Simulation summary

Formula & Symmetry & Functional & net magnetization [μB per atom] \\
\hline
Sn$_{8}$Cd$_{3}$Be$_{4}$RuP$_{16}$ & P1 & r2SCANh & 0.00 \\
NbLa$_{2}$O$_{5}$ & C2/m & HSE06 & 0.00 \\
Cd$_{2}$Rb$_{2}$TeO$_{6}$ & C2/m & r2SCAN & 0.00 \\
Chevrel-phase Mo$_{3}$Te$_{4}$ & - & r2SCAN & 0.00 \\
ZrCu$_{2}$Te$_{3}$ & C2/m & r2SCAN+rVV10 & 0.00 \\
Zn$_{8}$Cu$_{15}$AgSi$_{8}$S$_{32}$ & P1 & r2SCANh & 0.00 \\
TaNiO$_{4}$ & I4$_{1}$md & r2SCAN & 0.17 \\
Mn6Co5Ge & P3m1 & r2SCAN & 1.59 \\